| crystal | space group | case | method | remark | result |
|---|---|---|---|---|---|
| monoclinic Cu₃AgCd₂Si₂O₄Te₄ | C2, no. 5 | - | r2SCAN+D4 | - | theoretical band gap 0.76 eV |
| pyrite-type GeN2 | Pa-3 | -3% uniaxial strain along [111], other dimensions held | HSE06 hybrid DFT | - | mean NN distance 1.614 Å; shortest Ge–neighbor distance in the first coordination shell 1.971 Å; maximum distance from Ge to its first-shell neighbors 1.990 Å |
| orthorhombic AlBiS | Cmc2₁, no. 36 | -2% isotropic strain within the (001) plane | r2SCAN meta-GGA | doubtful | strain energy 6.576 meV atom⁻¹ |
| Lu3Ru2Al | P4/mmm | - | PET-OMAD-S (machine-learned potential) | - | min. optical phonon freq. at Γ (imag. as negative) 63.58 cm-1 |
| SnCdSSe | P2/m | -0.8% biaxial strain in the (001) plane | PET-OMAD-S (machine-learned potential) | - | strain energy 0.756 meV atom⁻¹; average in-plane stress (tensile positive) -0.660 GPa |
| tetragonal CuCd₂AlTe₄ | I4̄2m, no. 121 | - | DFT (PBEsol) | without LO-TO splitting | maximum zone-center phonon frequency (no LO-TO splitting) 295 cm-1 |
| monoclinic TiZr₂S₅Se | Cm, no. 8 | -2.25% biaxial (001) strain at constant perpendicular cell length | HSE06+D3(BJ) | - | threshold energy for strong absorption (10 per micrometer) 1.863 eV; reflectivity at 589 nm 40.04 %; real refractive index (589 nm) 4.173; imaginary refractive index (589 nm) 1.037; real refractive index (193 nm) 2.332; imaginary refractive index (193 nm) 1.812 |
| tetragonal In₉GaPb₂ | P4/mmm, no. 123 | +0.5% isotropic strain within the (010) plane | r2SCAN meta-GGA | - | theoretical band gap 0.00 eV |